{"formula": "CaAgAsO4", "sg": "Cmcm", "xc": "r²SCAN", "magnetic moment [μB per atom]": 0.00}
{"formula": "ordered Mg0.5Hg0.25Zn0.25S", "sg": "I-42m", "xc": "r2SCAN+rVV10", "calculated band gap [eV]": 2.18}
{"formula": "Ti3ZnO(011) surface", "sg": "Cmcm", "xc": "r²SCAN", "WF [eV]": 3.76}
{"formula": "TaVAl", "sg": "Imma", "xc": "r²SCAN", "largest atomic magnetic moment [Bohr magnetons]": 0.60, "saturation magnetic polarisation Js [T]": 0.00, "unsigned degree of spin polarisation at EF [%]": 0.00, "energetic preference for ferromagnetism over the lowest-lying alternative ordering [meV per magnetic atom]": -5}